Calculated properties

Calculations on SnPbSeTe (P4/nmm, #129) (+1.5% biaxial strain parallel to (001), zero out-of-plane strain) with rev-vdW-DF2 yield an avg. NN distance r_NN of 3.054 Å, a shortest bond length from Pb to its first coordination sphere of 3.128 Å and a largest Pb–ligand distance in the first coordination shell of 3.198 Å.
With PBEsol, we obtain for Fe3Mn2 (I4/mmm) a ρ of 8.581 g/cm³, an avg. NN distance r_NN of 2.390 Å, a unit-cell edge length a of 2.756 Å, a c-axis lattice parameter of 14.13 Å and an average distance from the Mn site to its 8 nearest neighbors of 2.400 Å.
With r²SCAN+D3(BJ), we obtain for HfTiS3Se (Pm) (+0.5% biaxial strain in the (100) plane) a volume per atom of 21.5 Å³/atom.
Calculations on KCN5O2 (Cc) (-0.5% biaxial strain in the (001) plane) with r2SCAN (remark: doubtful) yield a m_e* of 5.30 m₀.